Computed values

Task: estimate the GGA-PBEsol result for sulvanite-type copper niobium selenide.
Answer: frequency of the lowest Γ-point optical mode (negative values denote imaginary frequencies) 73.11 1/cm, direction-averaged optical dielectric constant 7.819, isotropically averaged refractive index n(λ → ∞) 2.796 and optical anisotropy Δn (n_e − n_o) 0.000

Q: What does MACE-MPA-0 (machine-learned potential) give for CaAl2HfO6 in R32?
A: The frequency of the lowest Γ-point optical mode (negative values denote imaginary frequencies) is -208.4 1/cm.

Task: estimate the rVV10 result for CdNiCl4 in #12 (+2.4% [010] uniaxial strain).
Answer: frequency of the lowest Γ-point optical mode (negative values denote imaginary frequencies) 73.16 1/cm

Q: What does GGA-PBE give for yttrium(III) oxide (Y2O3) in #167?
A: The frequency of the lowest Γ-point optical mode (negative values denote imaginary frequencies) is 143.5 1/cm, the direction-averaged optical dielectric constant is 4.141, the isotropically averaged refractive index n(λ → ∞) is 2.035 and the optical anisotropy Δn (n_e − n_o) is -0.058.
Experiment gives Y2O3 (Ia-3) an electronic permittivity of 3.72 (square of refractive index) and a refractive index of 1.92 (average index).

Q: What does vdW-DF-C09 give for calcium hydride (CaH2) in #225?
A: The frequency of the lowest Γ-point optical mode (negative values denote imaginary frequencies) is 684.0 1/cm.

Q: What does PET-OMAD-S (machine-learned potential) give for ZrNbN2 in #141?
A: The frequency of the lowest Γ-point optical mode (negative values denote imaginary frequencies) is -145.4 1/cm.

Q: What does LDA give for Sr2ZrSnO6 in #12?
A: The frequency of the lowest Γ-point optical mode (negative values denote imaginary frequencies) is 70.72 1/cm.

Task: estimate the PET-MAD-S 1.6 (machine-learned potential) result for ordered Ge0.5Si0.5O2 in #65.
Answer: frequency of the lowest Γ-point optical mode (negative values denote imaginary frequencies) 199.6 1/cm